Calculated properties

Within DFT (r2SCAN), a (105) slab of Fe3Ir4 intermetallic (I4/mmm) is found to have an electron work function of 4.77 eV. A (110) slab of Pt2PdSi (platinum palladium silicide) (Pnma) was studied in DFT (r2SCAN), where its electron work function equals 5.28 eV. Within DFT (r2SCAN), a (40-1) slab of FeCo6 intermetallic (C2/m) is found to have an electron work function of 4.85 eV. Within DFT (r2SCAN), a (118) slab of HfNi2Si3 (hafnium nickel silicide) (I4/mmm) (NSP calculation) is found to have an electron work function of 4.71 eV. hcp Hf(10-12) was studied in DFT (r2SCAN), where its electron work function equals 3.64 eV. In the lab, Hf (hcp, P63/mmc) shows a work function of 3.9 eV (photoemission). Within DFT (r2SCAN), beta-Ta(201) (P42/mnm) is found to have an electron work function of 3.95 eV. Measurements on Ta (Im-3m) find a work function of 4.2 eV (average value). Within DFT (r2SCAN), the (021) surface of TaGa2 (Cmcm) is found to have an electron work function of 4.28 eV. Within DFT (r2SCAN), a (112) slab of SmNiZn2 intermetallic (Cmcm) (NSP calculation) is found to have an electron work function of 3.75 eV. Within DFT (r2SCAN), a (101) slab of Fe6AlSn intermetallic (P4/mmm) is found to have an electron work function of 4.12 eV. A (101) slab of CaPtCu intermetallic (Imma) was studied in DFT-PBEsol, where its electron work function equals 2.92 eV. Within r2SCAN+rVV10, the (130) surface of Sc6GaS4 (Cmcm) is found to have an electron work function of 3.16 eV. Within r2SCAN+rVV10, the (111) surface of ScRh3B (Pm-3m) is found to have an electron work function of 4.90 eV.